Calculated properties

| formula | space group | case | theory | remark | result |
|---|---|---|---|---|---|
| Ca4Ti4O11 | Pm, monoclinic | neutral titanium-site vacancy (V_Ti) (5-fold site), periodic cell with 38 atoms | DFT-r2SCAN | - | net magnetic moment of the simulation cell (spin only) 0.000 μB; largest atomic spin magnetic moment 0.000 μB |
| rock-salt plutonium monoantimonide (0 0 1) surface | - | film thickness 12.3 Å | HSEsol | - | magnetic moment per atom 2.50 μ_B/atom |
| Cu2HgSnS4 | Pmn21, orthorhombic | - | DFT-r2SCAN | - | volume 21.3 Å^3/atom |
| MAX-phase Ti2GaC | - | substitutional silicon on the gallium site (Si_Ga), substitution level 1/8 | DFT-PBEsol | - | mean density of states in a window of roughly ±0.4 eV centred on EF 0.361 states/eV per atom |
| Ba3Ti2PbO9 | P-3m1, trigonal | - | DFT-HSE06 | - | calculated widest gap in the density of states around EF 3.484 eV; calculated HOMO-LUMO gap 3.484 eV |
| Pt3NiAl5 | P3m1, trigonal | neutral aluminum antisite on the nickel site (Al_Ni), 36-atom supercell, referenced to the pure elements | DFT-r2SCAN | doubtful | ΔEf -1.78 eV |
| La6Al2NO | Fm-3m, cubic | substitutional gallium on the aluminum site (Ga_Al), substitution level 1/8 | DFT-HSE06 | - | mean density of states in a window of roughly ±0.4 eV centred on EF 0.415 states/eV per atom |
| CdBiS2Cl (1 0 0) surface | C2/m, monoclinic | film thickness 12.7 Å | DFT-r2SCAN | - | calculated minimum direct energy gap 1.159 eV |
| La2VAsO8 | I-4m2, tetragonal | - | DSH | - | calculated electronic band gap 6.84 eV |
| InSiTe3 | P-31m, trigonal | substitutional gadolinium on the indium site (Gd_In), substitution level 1/6 | MS1 | - | net magnetic moment of the simulation cell (spin only) 7 μB; largest atomic spin magnetic moment 6.861 μB |
| BaPtZn | P-6m2, hexagonal | - | r2SCAN+SOC | - | mean density of states in a window of roughly ±0.2 eV centred on EF 0.375 states/eV per atom; Fermi velocity averaged over the Fermi surface 5.249 10⁵ m/s |
| Ti3Nb2C4 | C2/m, monoclinic | - | DFT-PBEsol | - | bulk modulus 228 GPa |
| Pb2SnSeTe2 | P3m1, trigonal | neutral selenium antisite on the tin site (Se_Sn), periodic cell with 24 atoms | DFT-r2SCAN | - | calculated HOMO-LUMO gap 0.040 eV |
| CoSnF6 (10-10) surface | R-3, rhombohedral | film thickness 4.5 Å | DFT-PBEsol | - | ionisation energy 6.28 eV |
| Sc4Mn4Pb3Si | I4mm, tetragonal | - | DFT-PBEsol | - | mixing energy relative to ScMnPb and ScMnSi in the P4/nmm structure 39.31 meV atom⁻¹; Poisson's ratio νH in the Hill approximation 0.300; longitudinal wave speed cL in a polycrystal 4.388 km/s; S-wave velocity of the polycrystalline material 2.344 km/s; θD from the mean sound velocity 293.9 K |
| YSc2CuAl3Ge2 | Amm2, orthorhombic | - | DFT-PBEsol | - | mean density of states in a window of roughly ±0.2 eV centred on EF 0.487 states/eV per atom |